Computed values

Crystal & Space group & Theory & Formation energy [eV per atom] \\
\hline
Cu2Te3 & Pmma & r²SCAN & 0.01 \\
Zn$_2$SnS$_4$ & I-4, no. 82 & HSE & -0.70 \\